DFT results

At the HISS level, the (10-10) surface of La2PdAl6 [P-3m1] (15.7 Å film) shows a work function of 3.1 eV.

According to DFT-PBEsol, Nb substituting for Pt in L12 Fe3Pt [Pm-3m] (1 in 8) has a lattice constant a of 3.669 Å, a mean distance from the doped site to its 12 nearest neighbours of 2.605 Å and a change in volume per atom of -0.388 %.

At the rev-vdW-DF2 level, the point defect Pt(Ta) (site 2 of 2) in TaSe3 [No. 11] (1-in-8 replacement) shows a density of states within about 0.4 eV of the Fermi level of 0.298 states/eV per atom.

According to DFT (LDA), MnFeHfSi2 [I-4m2] has a density of states within about 0.2 eV of the Fermi level of 0.723 states/eV per atom, a spin polarisation near the Fermi level of -37.88 % and a largest spin moment on one atom of 1.759 μB.

At the MGGAC level, PrAsTe [No. 62] shows a magnetic moment of 0.7 μB/atom.

According to MS-PBEl, a neutral Sn vacancy (site 2 of 3) in Sn3Ge11Si2 [P3m1] (48-atom cell) (remark: doubtful: the moment doesn't fit the electron count, so bands are partly filled on this k-mesh) has a net spin moment of the cell of 0.889 μB and a largest spin moment on one atom of 0.176 μB.

At the DFT-PBEsol level, L12 Ni3Fe [No. 221] shows a longitudinal speed of sound in a polycrystal of 6.349 km/s, a transverse speed of sound in a polycrystal of 3.435 km/s and an elastic Debye temperature of 519.6 K. Experimentally, Ni3Fe (phase not stated) has a Debye temperature of 400 K (calorimetric, approximate value, specific heat).

At the DFT-PBEsol level, CoY2MgC [No. 123] shows an elastic constant C33 of 286.8 GPa, an elastic constant C44 of 55.47 GPa and a Poisson's ratio (Hill average) of 0.263.

At the DFT (LDA) level, a (110) slab of triclinic WCuO4 (3.4 Å thick film) (remark: not the ground state) shows a magnetic moment of 0.0 μB/atom.

At the r2SCAN+SOC level, the (110) surface of HoPO4 [I41/amd] (4.9 Å film) shows a magnetic moment of 0.7 μB/atom.

According to DFT-PBEsol, Sr3V2O8 [C2] has a lowest optical phonon at the zone centre (negative if imaginary) of -73.10 cm⁻¹.

At the DFT-PBEsol level, PbSnCd2P3Sb [No. 1] shows an energy of mixing from Cd2Sn2P3Sb and Cd2Pb2P3Sb in the C2 structure of 0.069 meV/atom.

According to DFT-PBEsol, the point defect Mn(Ru) in B2 RuTi (1-in-16 replacement) (remark: doubtful) has a substitution energy of 0.7 eV.

According to DFT-PBEsol, the point defect P(i)⁰ in AlCa3Na3P4 [No. 186] (simulation box of 44 atoms) has a net spin moment of the cell of 1 μB and a largest spin moment on one atom of 0.218 μB.

According to DFT-PBEsol, the (11-20) surface of Ti4C2SSe [P-6m2] (8.0 Å film) has a work function of 3.9 eV.

At the DFT (LDA) level, In substituting for Sn (site 1 of 3) in Ir5Sn7 [I4mm] (1 in 21) shows a density of states within about 0.4 eV of the Fermi level of 0.404 states/eV per atom.